intermetallic Tc₇Ni in P-6m2 by r²SCAN => net magnetic moment μ 0.00 μ_B/atom
Na₂CaNb₄O₈ (sodium calcium niobium oxide) in P2/c by HSE => net magnetic moment μ 0.00 μ_B/atom
KYTe₄ (potassium yttrium telluride) in P4/nbm by r2SCAN+rVV10 => net magnetic moment μ 0.00 μ_B/atom
Tb₂Sc₂Ge₂H₃ in I4/mmm by r²SCAN (remark: 4f moments left out) => net magnetic moment μ 0.06 μ_B/atom
Fe₃RuO₆ (iron ruthenium oxide) in R3 by r2SCAN+U (remark: the magnetic order is undecided) => net magnetic moment μ 0.60 μ_B/atom
Li₃BiTe (lithium bismuth telluride) in I4/mmm by r2SCAN+rVV10 => net magnetic moment μ 0.00 μ_B/atom
Nb₇HTe₂ in Imm2 by r2SCAN+rVV10 => net magnetic moment μ 0.00 μ_B/atom
intermetallic ScPt₂Al in Fm-3m by r²SCAN => net magnetic moment μ 0.00 μ_B/atom
BaPbV₂O₇ (barium lead vanadium oxide) in P2₁/c by r2SCAN+rVV10 => net magnetic moment μ 0.00 μ_B/atom
Sn3W2O9 in C2 by r2SCANh => net magnetic moment μ 0.00 μ_B/atom
AgBS₂ in I-42d by r2SCAN+rVV10 => net magnetic moment μ 0.00 μ_B/atom
K3LiSi4 in Pnma by r²SCAN => net magnetic moment μ 0.00 μ_B/atom
SmMn₂O₅ (samarium manganese oxide) in Pbam by r2SCAN+U (remark: 4f moments left out) => net magnetic moment μ 0.00 μ_B/atom
AlTi4N5 in R-3m by r²SCAN => net magnetic moment μ 0.00 μ_B/atom
intermetallic Hf₃Ti in P6₃/mmc by r²SCAN => net magnetic moment μ 0.00 μ_B/atom
NaLaPt2O6 in P21/m by r²SCAN => net magnetic moment μ 0.00 μ_B/atom
GaAl₂N₃ (gallium aluminum nitride) in I-4m2 by HSE => net magnetic moment μ 0.00 μ_B/atom
intermetallic Tm₂Au₂Sn in P4₂/mnm by r²SCAN (remark: 4f moments left out) => net magnetic moment μ 0.00 μ_B/atom
BiSnTe₃ (bismuth tin telluride) in R-3 by r2SCAN+rVV10 => net magnetic moment μ 0.00 μ_B/atom
CsCl-type YCu by r2SCAN+rVV10 => net magnetic moment μ 0.00 μ_B/atom
BePt₄S₅ (beryllium platinum sulfide) in P-4m2 by r²SCAN => net magnetic moment μ 0.00 μ_B/atom
La3MgS4 in R-3m by r²SCAN => net magnetic moment μ 0.00 μ_B/atom
ScZrV₂O₆ (scandium zirconium vanadium oxide) in R3 by r²SCAN => net magnetic moment μ 0.00 μ_B/atom
TiTe₅ (titanium telluride) in Cmcm by r2SCAN+D4 => net magnetic moment μ 0.00 μ_B/atom